Calculated properties

r2SCAN run on ScMg5Pd6 intermetallic [#10], (001) surface plane finished: r2SCAN molecular adsorption energy of H2S = -0.37 eV
r2SCAN run on Tb4PdZn3 intermetallic [#123], (104) surface plane finished: r2SCAN molecular adsorption energy of H2S = -0.80 eV